DFT results

- polar orthorhombic HfO2 whose cation sites are 6.25% La and 3.12% Ce, with 1.56% of the O sites vacant to compensate, stress-free, one quasi-random Hf29La2CeO63 cell, uniform polarization reversal with the polar and spacer layers swapping roles: r2SCAN (remark: the same calculation in r2SCAN+rVV10 missed its lab check; another path to the same state is lower; real films switch at far lower fields) intrinsic coercive field from max. dE/dP along the path, forward switching 11.7 MV/cm, ideal coercive field from the steepest point of the switching energy profile, backward 9.6 MV/cm
- Te-doped polar orthorhombic HfO2 (Pca2₁) with Te on 3.12% of cation sites, stress-free, one quasi-random Hf31TeO64 cell, uniform polarization reversal through the tetragonal structure: PBEsol (remark: the same calculation in r2SCAN+rVV10 missed its lab check; real films switch at far lower fields) intrinsic coercive field from max. dE/dP along the path, forward switching 21.5 MV/cm, ideal coercive field from the steepest point of the switching energy profile, backward 21.5 MV/cm